C8H14O12Sr2 (P21/c, #14) | r2SCAN+rVV10 | first moment of the normalized strontium partial phonon density of states: 137 cm⁻¹ | first moment of the normalized hydrogen partial phonon density of states: 1686 cm⁻¹ | first moment of the normalized carbon partial phonon density of states: 922 cm⁻¹ | first moment of the normalized oxygen partial phonon density of states: 448 cm⁻¹
FeV3O8 (Cm, #8) | r2SCAN+U | first moment of the normalized iron partial phonon density of states: 254 cm⁻¹ | first moment of the normalized vanadium partial phonon density of states: 331 cm⁻¹ | first moment of the normalized oxygen partial phonon density of states: 437 cm⁻¹